{"formula": "a 4-atom Bi cluster on Pt(111)", "case": "lowest form found, unreacted with the surface", "xc": "DFT-PBEsol", "remark": "the same calculation in r2SCAN+rVV10 missed its lab check; a larger cell may hold a lower, longer shape", "energy cost of splitting off one atom as an isolated adatom [eV]": -0.38}
{"formula": "supported Mo_3 cluster on a single layer of MoTe2", "case": "most favorable adsorption geometry found, cluster unreacted with the surface", "xc": "DFT-PBEsol", "remark": "the same calculation in r2SCAN+rVV10 missed its lab check; an atom lies within the surface; includes the cost of raising sunken adatoms to the surface; rests on an intact structure that is metastable against reacting with the surface; the flat form isn't level", "energy cost of splitting off one atom as an isolated adatom [eV]": 0.39}